Simulation summary

According to RPBE//rev-vdW-DF2, the reaction Ir(EtCp)* + H* → Ir* + EtCpH* on Ir(100) (EtCpH: 1-ethylcyclopentadiene) (remark: only an estimate, as no saddle converged) has an activation energy relative to the separately adsorbed reactants of 3.22 eV.